First-principles data

* CaV₂O₄ in I4₁/amd: DFT-HSE06 net magnetic moment μ 0.0 Bohr magnetons per atom